First-principles data

crystal & theory & remark & 0 K dissociation energy [eV] \\
\hline
gas-phase dissociation SiMe(OMe)⁻ → Si(OMe) + CH3⁻ & ωB97M-V//ωB97X-D3(BJ) & not checked against measurements; more diffuse functions might bind the anion more; the ion is at best metastable & 3.17 \\
gas-phase dissociation Al(C5Me5)Me⁺ → Al(C5Me5) + CH3⁺ & ωB97M-V//ωB97X-D3(BJ) & not checked against measurements & 6.25 \\